First-principles data

rhombohedral LiMg₂BiTe (space group R3m) / r²SCAN+rVV10 / net spin moment 0.00 μB/atom
trigonal Cu₅CoSc₆O₁₃ (space group P3m1) / r²SCAN+U (remark: the magnetic order is undecided) / net spin moment 0.00 μB/atom
orthorhombic IrAsS₃ (space group Pnma) / DFT (r2SCAN) / net spin moment 0.00 μB/atom
Ge2NbO6 (space group P-1) / DFT (r2SCAN) / net spin moment 0.00 μB/atom
InBS3 (space group Cc) / r²SCAN+rVV10 / net spin moment 0.00 μB/atom
pyrochlore Cd₂Ta₂O₇ / DFT (r2SCAN) / net spin moment 0.00 μB/atom
orthorhombic Ga₂GeO₅ (space group Pnma) / DFT (r2SCAN) / net spin moment 0.00 μB/atom
Cu2Zn2O3 (space group P2) / DFT (r2SCAN) / net spin moment 0.00 μB/atom
rhombohedral HfMn₃Co₃Ru (space group R3̄m) / DFT (r2SCAN) / net spin moment 1.58 μB/atom
tetragonal ordered Mg₀.₇₅Zn₀.₂₅O (space group I4/mmm) / DFT (r2SCAN) / net spin moment 0.00 μB/atom
monoclinic Sm₂Zr₃Ge₄ (space group P2₁/c) / DFT (r2SCAN) (remark: 4f moments left out; the magnetic order is undecided) / net spin moment 0.03 μB/atom
rhombohedral Mg₂CoSe₃ (space group R3̄m) / r²SCAN+rVV10 (remark: the magnetic order is undecided) / net spin moment 0.00 μB/atom
trigonal RhOSe (space group P3̄) / r²SCAN+rVV10 (remark: the magnetic order is undecided) / net spin moment 0.07 μB/atom
KAlBi (space group P21/c) / DFT (r2SCAN) / net spin moment 0.00 μB/atom
Ag2Zn3SiAs4 (space group Pmma) / r²SCAN+rVV10 / net spin moment 0.00 μB/atom
monoclinic MgVO₂ (space group C2/m) / r²SCAN+U / net spin moment 0.00 μB/atom